Computed values

| formula | symmetry | functional | a [Å] | lattice constant c [Å] |
|---|---|---|---|---|
| Al₃PO₇ | R3m | DFT-r2SCAN | 7.693 | 6.501 |
| YSc₃In₄N₈ | R3m | DFT-r2SCAN | 3.280 | 63.88 |